First-principles data

We ran PBEsol on TiSi3O8 in I-42d, tetragonal (I-4 ordering) and found that its energy relative to the P-4m2 order is -12.74 meV/atom.
When ordered Cd0.5Zn0.5S in F-43m, cubic is calculated with PBE, the energy relative to the P-4m2 order is 15.15 meV/atom.
When ordered Ga0.5Al0.5P in R3m, rhombohedral is calculated with PET-OMAD-S (machine-learned potential), the energy relative to the P-4m2 order is -1.157 meV/atom.
We ran GFN1-xTB (tight binding) on ordered Sn0.125Si0.375Ge0.5 in I-42m, tetragonal and found that its energy relative to the P-4m2 order is -20.24 meV/atom.
When AlGaPAs in I212121 is calculated with PBEsol, the energy relative to the P-4m2 order is 1.474 meV/atom.
We ran PBEsol on ordered AlSb0.5As0.5 in P-4m2, tetragonal (P222 ordering) and found that its energy relative to the P-4m2 order is 0.000 meV/atom.
We ran MACE-MPA-0 (machine-learned potential) on ordered Zr0.25Hf0.75O2 in C2/m, monoclinic and found that its energy relative to the P-4m2 order is 0.572 meV/atom.
We ran r2SCAN+D3(BJ) on ordered GaP0.5As0.5 in F-43m, cubic (remark: doubtful: it includes the strain energy of another functional's geometry) and found that its energy relative to the P-4m2 order is 1.502 meV/atom.